CsKTeCl4I2 (space group I-4m2) / DFT-LDA (remark: doubtful: it includes the strain energy of another functional's geometry) / energy of mixing from Cs2TeCl4I2 and K2TeCl4I2 in the I4/mmm structure: 4.705 meV/atom
CsK$_3$Te$_2$Cl$_8$I$_4$ (space group No. 115) / DFT (PBEsol) (remark: doubtful: the cell and its end members may not have kept one structure) / energy of mixing from Cs2TeCl4I2 and K2TeCl4I2 in the I4/mmm structure: 2.562 meV/atom